InGaZnO4 [P2/m], Tc on Ga's site, with its cations ordered, in its lowest form at each charge by DD-r²SCAN (remark: the supercell may bias an open shell's anisotropy; not checked against measurements) => slope of the formation energy with tensile biaxial strain in the (001) plane (charge +1, Fermi level at the valence band top) 8 meV/%, slope of the formation energy with tensile strain under uniaxial stress along [100] (charge +1, Fermi level at the valence band top) 39 meV/%
m-hafnium(IV) oxide, (F_O–Si_Hf) defect complex, ground-state configuration in each charge state by DD-r²SCAN (remark: the supercell may bias an open shell's anisotropy; not checked against measurements) => slope of the formation energy with tensile biaxial strain in the (001) plane (charge 0) 32 meV/%, slope of the formation energy with tensile strain under uniaxial stress along [100] (charge 0) -18 meV/%
α-aluminum(III) oxide, C_O center, ground-state configuration in each charge state by HSE06 (remark: the supercell may bias an open shell's anisotropy; not checked against measurements) => slope of the formation energy with tensile biaxial strain in the (001) plane (charge 0) -86 meV/%, slope of the formation energy with tensile strain under uniaxial stress along [100] (charge 0, minimum over orientations) -43 meV/%, slope of the formation energy with tensile strain under uniaxial stress along [100] (charge 0, maximum over orientations) -5 meV/%
monoclinic gallium sesquioxide, (Li_Ga–H_i) defect complex, ground-state configuration in each charge state by HSE06 (remark: the supercell may bias an open shell's anisotropy; not checked against measurements) => slope of the formation energy with tensile biaxial strain in the (001) plane (charge 0) -95 meV/%, slope of the formation energy with tensile strain under uniaxial stress along [100] (charge 0) -64 meV/%
MgO [Fm-3m], B on Mg's site next to a vacancy of O, in its lowest form at each charge by HSE06 (remark: the supercell may bias an open shell's anisotropy; not checked against measurements) => slope of the formation energy with tensile biaxial strain in the (001) plane (charge +2, Fermi level at the valence band top, minimum over orientations) -118 meV/%, slope of the formation energy with tensile biaxial strain in the (001) plane (charge +2, Fermi level at the valence band top, maximum over orientations) -67 meV/%, slope of the formation energy with tensile strain under uniaxial stress along [110] (charge +2, Fermi level at the valence band top, minimum over orientations) -78 meV/%, slope of the formation energy with tensile strain under uniaxial stress along [110] (charge +2, Fermi level at the valence band top, maximum over orientations) -12 meV/%
α-quartz silicon(IV) oxide [No. 154], Ir_i center, ground-state configuration in each charge state by HSE06 (remark: the supercell may bias an open shell's anisotropy; not checked against measurements) => slope of the formation energy with tensile biaxial strain in the (001) plane (charge 0) -91 meV/%, slope of the formation energy with tensile strain under uniaxial stress along [100] (charge 0, minimum over orientations) -63 meV/%, slope of the formation energy with tensile strain under uniaxial stress along [100] (charge 0, maximum over orientations) -22 meV/%